Computed values

| formula | space group | case | method | remark | result |
|---|---|---|---|---|---|
| (0001)-oriented α-Al2O3 with a hydroxylated surface (15.3 bridging OH sites/nm²) | - | band of the O-H stretch of hydrogen-bonded OH bonded to two Al (2 modes per cell) at the reacting site before the step O-H* + HfBr4 → O-HfBr3* + HBr, 1.4 nm² per periodic cell | r2SCAN+rVV10 | - | mean length of the bonds involved in the stretch 0.973 Å; Cartesian interatomic force constant along the bond 43.7 eV/Å²; hydrogen-to-oxygen distance in the hydrogen bond 2.08 Å |
| HfO2/SiO2/Si(001) | - | O atom (bonded to 3 Hf at 1.99 to 2.19 Å; 2.8 Å from the defect's centre; 2.9 Å into the amorphous HfO2 from the SiO2/HfO2 interface nearest the channel's upper face) at an O vacancy (charge 0; 4.5 Å into the amorphous HfO2 from the SiO2/HfO2 interface nearest the channel's upper face) in a stack | HSE06 ΔSCF | atoms' shifts narrowly missed their lab check; one small model of the interface | O 1s core-level shift (CLS) referenced to the same atom in the defect-free cell -0.07 eV |
| amorphous phase of In-Ga-Zn-O with 1:1:4 cation stoichiometry | - | In atom (neighbours O at 2.10, 2.11, 2.12, 2.15 and 2.23 Å; nearest metal Zn at 2.98 Å; 4.83 Å from the defect) at an O vacancy holding one H (charge 0; as H on metal; the missing O was bonded to 1 Ga and 2 Zn; nearest metals Zn at 1.7 Å, Ga at 1.8 Å, Zn at 2.1 Å, Zn at 3.1 Å and Zn at 3.2 Å) | LAK on r2SCAN geometries | a learned potential made the glass; it may ionize in a larger cell; this form is never the stable one in HSE06 | local s spin magnetization inside the PAW sphere 0.004 electrons; p spin population ρp inside the atom's PAW sphere 0.002 electrons; nd↑ − nd↓ in the atom's PAW sphere 0.001 electrons |
| orthorhombic dinickel silicide (Ni2Si) | Pnma, orthorhombic | vacancy-mediated titanium diffusion, Ni-site species + V_Ni pair, cell setting with b < a < c | optB86b-vdW on r2SCAN geometries | not checked against measurements | Eb(solute–vacancy), with Eb > 0 for attraction 0.24 eV |
| amorphous gallium-zinc oxide (2:1 Ga:Zn) | - | O atom (neighbours Ga at 1.86 Å (which has 4 O), Zn at 1.91 Å (4 O), Zn at 1.91 Å (4 O); 2.39 Å from the defect) at an O vacancy holding one H (charge +1; as H on metal; the missing O was bonded to 2 Ga and 2 Zn; nearest metals Zn at 1.9 Å, Ga at 1.9 Å, Zn at 2.4 Å, Ga at 2.4 Å and Zn at 3.4 Å) | LAK on r2SCAN geometries | such values missed their lab check; a learned potential made the glass | ¹⁷O quadrupole coupling constant (C_Q) 5.38 MHz; EFG asymmetry parameter η 0.22 |
| the second transition state in the aqueous cleavage of the Si-N bond of SiF3-NHSiF3 (a cluster model of silicon nitride) by water (helped by H3PO4) | - | 3 further explicit waters, etchant at 1 mol/L, associative path; at this point: Si-O forms and H transfer | B3LYP-D4/C-PCM | - | r(Si–N_leaving) 1.753 Å; absolute value of the imaginary frequency 51 cm⁻¹; incipient Si–O bond length 2.690 Å; bond angle between the attacking and departing groups 81 deg |
| hydroxylated m-HfO2(-111) with terminal and bridging OH coverages of 2.3 and 2.3 nm⁻² | - | Cr atom (in C5CrO5; bonded to 5 C, and to O of the surface) of the adsorbed product of the step Cr(CO)6 → Cr(CO)5* + CO, at a coverage of 0.76/nm² | r2SCAN ΔSCF on r2SCAN+rVV10 geometries | its lab check passed, but had no case like this; its calibration, in a metal, may not carry over; the product may have lower forms; less sure for a transition metal in a compound | Cr 2p3/2 binding energy (referenced to the vacuum level of the adsorbate-free surface, calibrated to one measured line) 580.34 eV |
| reaction Rh(EtCp)(chd)* + O* → Rh(cyclo[CH2CHCHCHCHCH])(EtCp)* + OH* on Rh(111) precovered with 7.6 O per nm² | - | 1.57 nm² cell, chd: 1,3-cyclohexadiene | optB88-vdW//rev-vdW-DF2 | the same calculation in rev-vdW-DF2 missed its lab check on clean surfaces' barriers; the layer rearranges into a lower form than its reference; includes a transfer of charge that depends on the cell, and is probably overstated; the layer has a lower arrangement that the search missed; the search may have missed a lower arrangement of the layer | barrier height from the separately adsorbed reactants 0.68 eV |
| V_N–H pair near the Al2O3/GaN(0001) heterointerface | - | 6.2 Å from the Al2O3/N-face GaN(000-1) interface (interface 2), on the GaN side | DFT (r2SCAN) | one site in one model; the passivant doesn't stay bonded at the defect; not checked against measurements | E_bind of H (isolated-atom reference, positive = stable against loss of the atom), same charge +2 with and without the atom 3.36 eV; binding energy relative to an isolated H atom (positive if bound) with the Fermi level at the valence band maximum of GaN 3.19 eV; hydrogen binding energy referenced to the isolated atom (Fermi energy at the center of the GaN bandgap, positive if favorable) 2.01 eV |
| α-cristobalite SiO2(101) surface with 4.9 single silanol groups per nm² | - | O atom (in ClHOSb; bonded to H and Sb; accepting an H bond from O, donating an H bond to O) of the adsorbed product of the step O-SbCl2* + H2O → O-SbCl(OH)* + HCl (earlier: SbCl3 binds at O-H and loses Cl as HCl), at a coverage of 0.61/nm² | PBEsol ΔSCF on r2SCAN+rVV10 geometries | not checked against measurements; the product may have lower forms; less sure, as electrons probably drifted into a level that the hole pulls down | ΔBE(O 1s) vs. gas-phase H2O (reference O bonded to 2 H) -1.96 eV |
| monoclinic ZrO2 | P21/c | Cl on O's site next to interstitial O, charge -2, spin 1/2, on the O site with 3 Zr at a mean 2.09 Å, about C1 symmetry, nucleus: Zr with 7 O at 2.06 to 2.28 Å, 3.15 Å from the atom with the most spin | PBEsol on HSE06 geometries | hardly checked against measurements for such a metal; the orbital term is left out, and may be large; the isotropic part lacks core polarization | ⁹¹Zr dipolar hyperfine term T (A∥ = a_iso + 2T) -5.92 MHz |
| antipolar orthorhombic (Pbca) ZrO2 with Y on 12.5% of the cation sites and compensating vacancies on 3.12% of the O sites | - | clamped to the polar phase's (001) plane at 0% biaxial strain, in its own lowest orientation, one quasi-random Zr28Y4O62 cell | DFT-LDA | not checked against measurements; a more distorted form of the stress-free polar phase is lower | total energy difference with respect to the Pca2_1 ferroelectric film -19.5 meV per formula unit |